Calculations on vacancy–substitutional complex V_S–Ni_W in a freestanding 2H-WS$_{2}$ sheet with rev-vdW-DF2 (remark: such values missed their lab check) yield a transition level above valence band (-1/-2) of 2.58 eV, a transition level below conduction band (-1/-2) of -0.71 eV and a transition level relative to the vacuum level (-1/-2) of -3.35 eV.
With r2SCAN, we obtain for Si at a symmetric tilt GB (Σ11, GB plane (332), rotation axis [1-10]) in W (bcc) (solute coverage of 1.06 nm⁻²) (remark: this method missed its lab check) a segregation energy from its most stable site in bulk W (negative if bound) (most stable site) of -1.36 eV.